| Compound | Symmetry | Case | Theory | Remark | Result |
|---|---|---|---|---|---|
| Cs2AgCdF6 | I4/mmm | - | HSE06 | - | calculated direct gap E_g^dir 2.57 eV |
| Fe2Ni6Rh | C2/m | - | r2SCAN | - | density of states at the Fermi level 0.70 per eV per atom |
| Y2O2(CN2) | P6_3/mmc | - | r²SCAN shifted to the HSE06 gap | - | refractive index at 589 nm (E ⊥ c) 1.85; refractive index n in the crystallographic c direction at λ = 589 nm 2.21 |
| C6H6BBrO2 | P-1 | - | r²SCAN+rVV10 | - | elastic modulus c11 31.7 GPa; elastic modulus c12 6.9 GPa; elastic modulus c13 9.2 GPa; elastic modulus c22 39.0 GPa; elastic modulus c23 12.0 GPa; elastic modulus c33 14.0 GPa |
| Ru2MnSi | P4/mmm | - | r2SCAN | - | Ru local moment -0.09 Bohr magnetons; Mn local moment 3.24 Bohr magnetons |
| Hf2VMn3 | R-3m | - | r2SCAN | - | density of states at the Fermi level 0.62 per eV per atom |
| Ti3Ni5P4 | Pm | - | r2SCAN | - | elastic modulus c46 -6.5 GPa |
| CaRhIO6 | P-31c | - | r2SCAN | - | r²SCAN bandgap excluding SOC 2.15 eV |
| PdCu4Au5 | P4/mmm | - | r2SCAN | metallic, and in good metals electrons carry most of the heat | bulk-to-shear modulus ratio 5.32; longitudinal sound velocity 3.65 km/s; transverse acoustic velocity 1.41 km/s; average sound speed v_avg 1.60 km/s; Debye temperature 194 K; glass limit of κ_lat 0.60 W/(m·K) |
| Ca2CuAg3 | Fmmm | - | r2SCAN | - | minimum copper–silver bond distance d_min 2.56 Å; minimum calcium–silver bond distance d_min 3.19 Å |
| Li4AlRhO6 | C2 | - | r2SCAN | - | Rh local moment 0.90 Bohr magnetons |
| Y5IrPd4 | P4/mmm | Ir-193 Mossbauer data | r2SCAN | - | isomeric shift of iridium referred to Ir metal 1.67 mm/s |
| CaTi4O8 | C2/m | - | r²SCAN+U | - | energy above the hull (EAH) 94 meV/atom; ρ_calc 3.45 g/cm3 |
| BaDy2CoO5 | Immm | - | r²SCAN+U | - | effective mass of holes in the a direction 2.1 m0; c-axis hole effective mass 10 m0; b-axis hole effective mass 22 m0 |
| Mg3Pt4Al | P4/mmm | - | r2SCAN | - | D(E_F) with spin-orbit interaction 0.27 per eV per atom; SOC-corrected cohesive energy 4.60 eV/atom |
| Ca2Cu15Ga2 | R-3m | - | r2SCAN | - | magnitude of C_Q(Ga) 9.33 MHz; highest zero-field quadrupole resonance frequency of the Ga nuclei 4.67 MHz |